Simulation summary

crystal  space group  method  remark  mixing enthalpy with respect to P4/mmm YBi2O4Br and P4/mmm YSb2O4Br [meV/atom]
tetragonal Y2BiSb3O8Br2  I4mm  LDA  doubtful: it includes the strain energy of another functional's geometry  -7.386
tetragonal YBiSbO4Br  I4/mmm  HSE06  doubtful: it includes the strain energy of another functional's geometry  -18.72